LDA predicts that Mn1 Ni1 O6 Y2 (space group P-3m1) ((2,2) superlattice) has an E_f of -2.7 eV/atom.